First-principles data

| compound | symmetry | case | functional | remark | result | measured |
|---|---|---|---|---|---|---|
| Sc4Mn4Pb3Si | I4mm | - | r2SCAN+rVV10 | - | net spin moment 1.26 Bohr magnetons per atom | - |
| La<sub>4</sub>SbSe<sub>3</sub> | Pmmm | Cl at the Se position (site 2 of 2), 1 out of 12 | r2SCAN | - | substitution energy 0.92 eV | - |
| Ni<sub>3</sub>Ga<sub>2</sub>Al | P-3m1 | (10-10) slab, d<sub>slab</sub> = 10.5 Å | HSE06 | - | electron work function 4.67 eV | - |
| NbRhPt3 | Cmcm | (001) surface, 5.8 Å film | r2SCAN | - | ⟨d<sub>NN</sub>⟩ 2.680 Å; film thickness t from the outermost nuclear positions 3.859 Å; minimum nearest-neighbour distance 2.647 Å | - |
| LaSF | Pnma | - | SCAN | - | computed widest DOS gap near the Fermi level E<sub>F</sub> 3.422 eV; computed HOMO-LUMO energy gap ΔE<sub>HL</sub> 3.422 eV | LaSF (tetragonal, PbFCl type, P4/nmm): optical gap = 3.0 eV (diffuse reflectance) |
| CsI2Br | Pnma | (001) surface, 9.7 Å film | r2SCAN | - | ⟨d<sub>NN</sub>⟩ 3.047 Å; film thickness t from the outermost nuclear positions 9.725 Å; minimum nearest-neighbour distance 2.789 Å | - |
| Sr<sub>3</sub>AuSn<sub>3</sub> | P-1 | neutral Au-on-Sn antisite defect (next to 2 Sn), supercell size: 28 atoms | r2SCAN | - | largest displacement of a host atom 0.113 Å | - |
| wurtzite AlN | - | Li at the Al position, 1 out of 36 | vdW-DF-cx | doubtful: it includes the strain energy of another functional's geometry | substitution energy 5.90 eV | - |
| Sb₂SSeTe | - | Pb_Sb defect (site 4 of 6) in a sheet, 1 out of 18 | PBEsol | - | substitution energy -0.05 eV | - |
| Ni2SnSb | P-6m2 | (11-20) surface, 5.9 Å film | PBEsol+DMFT | - | computed E<sub>gap</sub> 0.00 eV | - |
| Cu<sub>2</sub>CrSe<sub>4</sub> | I-42m | two-dimensional crystal, layer count 3 | HSE06 | - | computed E<sub>gap</sub> 0.90 eV | - |
| MgCd2Hg2Se5 | I-4m2 | (100) surface, 4.3 Å film | WC | - | CBM depth below vacuum 3.92 eV | - |
| Rb<sub>2</sub>CuCl<sub>2</sub>Br<sub>2</sub> | Cmce | (100) slab, d<sub>slab</sub> = 8.1 Å | PBEsol | - | CBM depth below vacuum 4.59 eV | - |
| In<sub>5</sub>AsSb<sub>4</sub> | R-3m | (11-20) slab, d<sub>slab</sub> = 6.3 Å | r2SCAN | doubtful: it includes the strain energy of another functional's geometry | E<sub>surf</sub> 0.48 J/m2 | - |
| α-SnO | P4/nmm | Co substituting for Sn, 1 in 16 | LDA | - | density of states N(E) averaged over approximately E<sub>F</sub> ± 0.4 eV 0.198 states/eV per atom; degree of spin polarisation around E<sub>F</sub> -55.42 %; total magnetic moment per cell 2.835 μB; largest single-site spin moment (m<sub>max</sub>) 2.275 μB | - |
| Rb<sub>2</sub>NiH<sub>4</sub> | - | (100) slab, ca. 9 Å thick, in the ordered crystal's own setting, outermost H sites occupied by F | HSE06 | - | CBM depth below vacuum 1.83 eV | - |